Simulation summary

r²SCAN ΔSCF on HSE06 geometries predicts that a Ge atom (bonded to 4 O at 1.71 to 1.91 Å; 3.2 Å from the defect's centre; 3.2 Å into the amorphous GeO2 from the interface) at an O vacancy (charge 0; 4.9 Å into the amorphous GeO2 from the interface) in a stack of GeO2 film on the Ge(001) substrate (remark: atoms' shifts narrowly missed their lab check; one small model of the interface; atoms move off their sites; a final state kept from drawing electrons into an empty level; includes this model's interface dipole; not converged with the cell's size) has a Ge 2p core-level shift relative to the mean binding energy inside defect-free Ge of 2.60 eV.